Calculated properties

r²SCAN+rVV10 gives a single Zr adatom on bare CoSi2(111), ending in a Si-Co-Si trilayer a d_min(adatom–Si) at the lowest-energy adsorption site of 2.59 Å, a height h at the preferred adsorption site, above the top atom of the clean surface of 1.13 Å, a Bader charge in the ground-state adsorption site of 1.44 e and an adatom spin moment magnitude (Hirshfeld) at the preferred adsorption site of 0.00 Bohr magnetons.
r²SCAN gives Si (P6_3/mmc) (hexagonal-diamond structure, in tension along [2-1-10], other stresses relaxed) a shortest Si–Si bond length at peak stress among bonds present in the unstrained crystal of 2.36 Å and a d_max(Si–Si) at peak stress over the neighbour pairs of the undeformed lattice of 2.60 Å.
ωB97M-V//ωB97X-D3(BJ) predicts that the pre-reaction complex of the gas-phase protolysis RuF5 + CH3OH → Ru(CH3O)F4 + HF (quartet state) (remark: not checked against measurements) has a relative enthalpy at 298 K (vs. separated reactants) of -164.9 kJ/mol.
PBEsol on HSE06 geometries gives Cd on Ga's site in β-Ga2O3 (C2/m) (charge +1, spin 1, on the Ga site with 6 O at a mean 2.00 Å, about Cs symmetry, nucleus: Ga with 6 O at 1.93 to 2.04 Å, 2.01 Å from the atom with the most spin, mean of 2 alike) an e²qQ/h for ⁶⁹Ga of 6.98 MHz and a site spin magnetisation (Voronoi-cell integration) of -0.003 electrons.
ωB97M-V/SMD//B3LYP-D4 gives the second transition state in the aqueous cleavage of the Ge-O bond of Ge(GeH3)(OH)2-OGeH3 (a cluster model of germanium's native oxide) by HF (3 further explicit waters, etchant at 1 mol/L, associative path; at this point: 2 H transfers) a Wiberg bond index (WBI) for the Ge-O bond to the departing group of 0.70, an intrinsic atomic orbital (IAO) charge on the Ge center of 1.36 e and an IAO charge on the leaving O of -0.91 e.
r²SCAN+rVV10 gives the etch step Cl2(g) → Cl (on its neighbour Ge) + Cl (on the site's own Ge), with the surface's Ge-Ge (the named bond) parted (the first reaction of Cl2 near the Ge-Ge back bond of (*Ge)2GeF2; once the site has reacted with 1 F2) on Ge(111) capped by a monolayer of F, one on each topmost Ge (1.25 nm^2 surface supercell) (remark: this method missed its lab check on barriers; an adsorbed atom starts beneath the surface; another bond may react more easily) a reaction barrier with respect to the adsorbed reactant of 0.66 eV, an energy of the transition state relative to the isolated reactants of 0.41 eV, a reverse activation energy of 2.10 eV and an overall activation barrier (maximum energy increase from any state to a subsequent one) of 0.66 eV.
r²SCAN+rVV10 predicts that the reaction Se-Se + CH3OH → Se-OCH3 + H-Se of one molecule with one Se-Se bond in amorphous GeSe2 (at one 2.35 Å bond picked as typical, with the attacked Se bonded to 1 Se and 1 Ge, and the leaving Se to 1 Se and 1 Ge at an angle of 100° to the bond, at the transition state) (remark: a learned potential made the glass; the highest of 2 saddles) has an imaginary frequency ν‡ with the rest of the glass network frozen of 422 1/cm, a Se(attacked)–Se(leaving) distance of 2.41 Å, a distance of the molecule's oxygen atom from the attacked selenium atom of 2.12 Å, an interatomic distance between the reacting molecule's O and the migrating H of 1.91 Å and a Se···H distance (leaving atom to transferred atom) of 1.51 Å.
dielectric-dependent r²SCAN hybrid on r²SCAN geometries gives Si substituting for C at the Si-core 90° basal Shockley partial dislocation in SiC (P6_3mc) (4H polytype, Burgers vector 1/3⟨1-100⟩, line along ⟨11-20⟩, glide plane (0001), core structure: glide set, with the single-period reconstruction, one defect per 12.3 Å of line) (remark: the same calculation in r2SCAN missed its lab check in Si) a segregation energy to the dislocation for charge state 0, sign chosen so that positive means attraction of 2.45 eV.
r²SCAN+rVV10 gives the band of the O-H stretch of hydrogen-bonded OH bonded to Si (one mode per cell) at the reacting site after the step O-HfCl3* + tBuOH → O-HfCl2(OtBu)* + HCl (earlier: HfCl4 binds at O-H and loses Cl as HCl) on α-cristobalite SiO2(101) with a single-silanol density of 4.9 nm⁻² (supercell cross-section 1.6 nm²) (remark: the product may have lower forms) a ⟨d⟩ of the stretching bonds of 0.985 Å, a k_∥ (Cartesian, interatomic, along the bond) of 38.6 eV/Å² and a length of the H···O hydrogen bond of 1.75 Å.
CCSD(T)//ωB97X-D3(BJ) predicts that the gas-phase dissociative electron attachment e⁻ + AlMe3(py) → AlMe2(py) + CH3⁻ (py: pyridine) (remark: not checked against measurements) has a thermochemical reaction threshold ΔE(0 K) of 3.10 eV.
transition-state theory with Eckart tunneling on CCSD(T)//ωB97X-D3(BJ) predicts that the homogeneous gas-phase protolytic reaction between Pt(CH3)2(CO)2 and CH3OH producing Pt(CH3O)(CH3)(CO)2 and CH4 (remark: the same calculation in ωB97M-V missed its lab check on rates; its basis overbinds saddles with such heavy atoms, so the barrier is probably too low) has a log₁₀[k_∞(100 °C)/(cm³ molec⁻¹ s⁻¹)] of -37.5, a log₁₀[k_∞(200 °C)/(cm³ molec⁻¹ s⁻¹)] of -32.8, a log₁₀[k_∞(300 °C)/(cm³ molec⁻¹ s⁻¹)] of -29.6 and a log₁₀[k_∞(400 °C)/(cm³ molec⁻¹ s⁻¹)] of -27.3.
BEEF-vdW on rescaled rev-vdW-DF2 geometries predicts that atomic boron incorporated interstitially just below the Si-terminated (011) facet of PtSi (lattice setting b < a < c, 1.3 × 10¹⁴ B atoms/cm², most stable site at depth 2.37–4.73 Å) (remark: the same calculation in rev-vdW-DF2 missed its lab check on pure metals; a host atom moved far off its site) has a reaction energy ΔE for BH3(g) → absorbed B + 3/2 H2(g) (ΔE < 0 exothermic) of 1.24 eV.
r²SCAN predicts that the 12 O atoms (those within 4 Å of the defect) at an O vacancy holding one H (charge +1; as H on metal; the missing O was bonded to 3 In and 1 Ga; nearest metals In at 2.0 Å, In at 2.4 Å, Ga at 2.5 Å, In at 2.6 Å and In at 2.8 Å) in amorphous indium gallium oxide with an atomic In:Ga ratio of 3:1 (remark: not checked against measurements; a learned potential made the glass; includes a lasting rearrangement of the glass; without the cell's charged background, about 0.2 eV higher per unit of positive charge) has an average initial-state O 1s core-level binding energy shift relative to the same atoms in the defect-free structure of 0.03 eV.
r²SCAN+rVV10 predicts that Th diffusion along the coincidence interface of Ir(111) with two sheets of graphene (commensurate 13:16 surface cells, θ = 13.9°, ε(graphene) = -0.5%, -0.5%) (remark: the same calculation in r2SCAN missed its lab check; an idealized interface) has an E(substitutional Th) − E(most stable Th state there) of 0.00 eV, an excess energy of the Th_Ir–V_Ir defect complex over the most favorable Th state there of 1.14 eV and an interstitial or interstitialcy Th defect energy, with the most stable Th state there as zero of 1.12 eV.
HSE06 on r²SCAN geometries predicts that Zn2SnO4 (P4122) with Si on 12.5% of the Zn sites (3.1×10²¹ cm⁻³) (periodic array of neutral dopants, site beside 4 O, at the undoped r2SCAN lattice, site symmetry 1, no spin-orbit coupling) (remark: not checked against measurements; the host is distorted throughout the cell) has a dopant-induced VB edge shift (host-core reference) of -0.017 eV, a band-unfolding weight of the VBM state of 60 % and a Si-projected weight of the valence-band edge of 0.1 %.
r²SCAN+rVV10 predicts that Al-substituted m-phase Hf0.25Zr0.75O2 (P21/c) with an Al cation fraction of 6.25% and a compensating O-vacancy fraction of 1.56% (σ = 0, single SQS configuration, Zr23Hf7Al2O63) has a theoretical density of 6.607 g/cm³ and an effective phonon frequency of the polar modes of 351 1/cm.
HSE predicts that the complex formed by titanium replacing zirconium and the oxygen vacancy in m-ZrO2 (charge 0, spin 1, on the O site with 3 Zr at a mean 2.09 Å, about C1 symmetry, nucleus: Zr with 6 O at 2.04 to 2.16 Å, 4.14 Å from the atom with the most spin) has a site spin magnetisation (Voronoi-cell integration) of 0.153 electrons, a net s-electron spin within the atom's projector augmented-wave sphere of 0.012 electrons, a spin-up minus spin-down p occupation in the atom's PAW sphere of 0.004 electrons, a d-projected spin magnetization within the atom's PAW sphere of 0.048 electrons and a f component of the site's PAW-sphere spin magnetisation of 0.001 electrons.
harmonic transition-state theory on r²SCAN+rVV10//rev-vdW-DF2 predicts that the reaction CNH* → NH* + C* on Al/Cu-terminated θ-CuAl2(101) (remark: the same calculation in rev-vdW-DF2 missed its lab check on barriers; the surface itself rearranges) has a log10 of the reverse rate coefficient in s⁻¹ per surface site at 300 °C, for unit coverages of the reacting species of -0.4.
GGA-PBEsol predicts that wurtzite GaN with Ca on 8.33% of the cation sites and Si on 8.33% of the cation sites ((0001) film at -2% biaxial strain, one quasi-random Ga40Ca4Si4N48 cell, lowest unconstrained path found for polarization reversal in 48 formula units) (remark: not checked against measurements) has a switching barrier E_b of 100.0 meV per formula unit.
PBEsol with a finer k-mesh on r²SCAN+rVV10 geometries predicts that WZ Ga0.67Sc0.33N(0001) between W-terminated WN(0001) plates with no voltage across them (8 cation layers, chemically ordered alloy with zigzag chains of the minority cation, NiAs-structured WN strained to fit the film, single ferroelectric domain) (remark: the same calculation in r2SCAN+rVV10 missed its lab check; an interface reacted; includes any change in the interface's bonding) has a change in electron Schottky barrier height on polarization reversal (P away from minus toward the electrode) of -0.01 eV.
DFT-LDA predicts that Hf0.5Zr0.5O2:Sr (Pca2₁, 3.12% cation-site substitution, 1.56% of O sites vacant for charge balance) ((111) epitaxial film, biaxial strain of -1%, alloy modelled by one Zr16Hf15SrO63 SQS, spatially uniform switching by oxygen transit through the metal planes, via Pbcm) (remark: not checked against measurements) has a switching barrier E_b of 140.2 meV per formula unit, an energy of the switched state relative to the initial state, with the dopant sites unchanged of 0.0 meV per formula unit and a ferroelectric polarization P_s along c, half of the total reversal 2P_s of 64.0 μC/cm².
optB88-vdW//rev-vdW-DF2 predicts that IrCl3 on Al-precovered Ir(111) (11.6 Al/nm²) (cell cross-section 1.03 nm^2) (remark: the same calculation in rev-vdW-DF2 missed its lab check on clean surfaces; an adsorbed state may be short-lived; it may split as it lands; the search may have missed a lower arrangement of the layer) has an adsorption energy, with more negative values meaning stronger binding of -5.94 eV.
RPBE//r²SCAN+rVV10 predicts that the etch reaction CaF2(s) + HCOOH(g) → CaF(HCOO)(g) + HF(g) of bulk solid phase of CaF2 (Fm-3m) (remark: only r2SCAN+rVV10 has a lab check's verdict) has an energy of the overall reaction per atom removed of 2.90 eV.
HSE06 on r²SCAN geometries predicts that an O atom (bonded to 2 In, 1 Ga and 1 Zn; to 1 In, 1 Ga and 1 Zn without the defect; 3.15 Å from the defect) at an O vacancy with one H 2.2 Å away (charge -1; as H on metal; the missing O was bonded to 1 In, 1 Ga and 2 Zn; the metals nearest to the vacant site are Ga at 1.7 Å, Zn at 1.8 Å, Zn at 2.3 Å, In at 2.4 Å and Zn at 2.9 Å) in amorphous InGaZnO4 generated with a cooling rate of 3 K/ps (remark: such values missed their lab check; a learned potential made the glass; metals trap two of the electrons, and in HSE06 such forms are almost never as stable as charge +1) has a C_Q (e²qQ/h) of ¹⁷O of 3.24 MHz.
DD-RSH-CAM predicts that indium replacing zinc in Zn7MgSe8 (F-43m) (atomically ordered alloy, substitution at the 4b Wyckoff site, 4 neighbouring Se atoms, average site–Se distance 2.47 Å) (remark: a lower state may be missing; a further charge may be stable; this method missed its lab check) has a highest stable charge q of 1 e.
r²SCAN predicts that magnesium replacing titanium in rhombohedral TiBaO3 has a Q_Bader(Mg), q = 0 of 1.76 e and a Q_Bader(Mg), q = -2 of 1.76 e.
RPBE ΔSCF on r²SCAN+rVV10 geometries gives a Zr atom (bonded to 3 N, H and 2 C, and to W of the surface) of intact adsorbed ZrCp(NMe2)3 on bare W(110) surface (adsorbed at a surface density of 0.88 × 10¹⁴ per cm²) (remark: its lab check passed, but had no case like this; partly dissociated, with a bond stretched by over 18%; its calibration, in a metal, may not carry over; less sure for a transition metal in a compound) a Zr 3d5/2 binding energy (referenced to the Fermi level, calibrated to one measured line) of 179.92 eV.
r²SCAN+rVV10 gives a shorted capacitor of polar (Pca21) Hf0.5Zr0.5O2 (001) on Ti-ended TiN(111) and under Ta(110) (8 cation planes thick, ordered alloy, rock-salt TiN and bcc Ta strained to fit the film, abrupt single-domain model, polarization counted from cubic fluorite, polarized toward the top interface) (remark: not checked against measurements) a normal component of the zero-field polarization for the geometry of the film's central layers, measured from centrosymmetric cubic fluorite of 60.6 μC/cm², an electric displacement field (D) at the film midplane of 62.4 μC/cm², an out-of-plane strain ε_zz in the middle of the film (vs. bulk at the same in-plane lattice constants) of -0.3 % and a mean bulk cation–anion polar displacement along the out-of-plane direction of 0.29 Å.
PBEsol on HSE06 geometries predicts that F on O's site next to O on N's site in Si2N2O (Cmc21) (charge +1, spin 1/2, about C1 symmetry, nucleus: N with 3 Si at 1.71 to 1.74 Å, 1.71 Å from the atom with the most spin) (remark: this charge is never the stable one) has an isotropic hyperfine parameter A_iso of ¹⁴N of 22.8 MHz, a ¹⁴N anisotropic hyperfine constant b (A∥ = a + 2b) of 2.29 MHz, an e²Qq/h (¹⁴N) of -2.08 MHz and a site spin magnetisation (Voronoi-cell integration) of 0.047 electrons.
r²SCAN + harmonic transition-state theory gives carbon interstitial migration in VSi2 (P6_222) (in the (001) plane, along the fastest axis) (remark: not checked against measurements; reaching this path from the most stable site may cost more) a log₁₀ D (D in m²/s) at 100 °C of -22.4, a log₁₀ D (D in m²/s) at 400 °C of -15.3, a log₁₀ D (D in m²/s) at 800 °C of -12.0, an Arrhenius activation energy E_a of diffusion at 400 °C of 1.18 eV and a log₁₀ of the diffusivity prefactor in m²/s at 400 °C of -6.5.
binary-encounter-Bethe (BEB) theory on G0W0 levels//ωB97X-D3(BJ) predicts that gaseous AcOMe (name: methyl acetate) (remark: this method missed its lab check) has a maximum total electron ionization cross section σ_max of 10.8 Å².
r²SCAN predicts that Mg on Ga's site with added H near the interface of pseudomorphic Al0.25Ga0.75N on GaN(0001) (interface 1 (Al0.25Ga0.75N on Ga-polar GaN(0001)), 3.7 Å into the GaN) (remark: one site in one model; not checked against measurements) has a binding energy of H in the p-type limit (E_F at the GaN VBM, free-atom reference, positive if bound) of 3.38 eV, an energy gain on capture of a neutral H atom from vacuum (Fermi level at the centre of the GaN gap, positive if exothermic) of 2.20 eV and a BE w.r.t. free H atom (positive = bound, E_F at GaN CB edge) of 1.02 eV.